With r2SCAN+rVV10, we obtain for La2Y2CSb2 [I4/mmm] a Bader volume averaged over La sites of 26.5 Å^3, a Bader volume averaged over Y sites of 15.7 Å^3, a Bader volume averaged over C sites of 17.9 Å^3 and a Bader volume averaged over Sb sites of 44.8 Å^3.

Calculations on MgO15V6 [P1, triclinic] with r2SCAN+U yield a Bader volume averaged over Mg sites of 5.7 Å^3, a Bader volume averaged over V sites of 6.8 Å^3 and a Bader volume averaged over O sites of 13.9 Å^3.

Calculations on Cs3Ag2PbCl9 [P-3m1] with r2SCAN+rVV10 yield a Bader volume averaged over Cs sites of 37.1 Å^3, a Bader volume averaged over Ag sites of 16.4 Å^3, a Bader volume averaged over Pb sites of 19.8 Å^3 and a Bader volume averaged over Cl sites of 29.8 Å^3.

Calculations on YPd4Si2 [P42/mnm] with r2SCAN yield a Bader volume averaged over Y sites of 14.8 Å^3, a Bader volume averaged over Pd sites of 18.0 Å^3 and a Bader volume averaged over Si sites of 13.5 Å^3.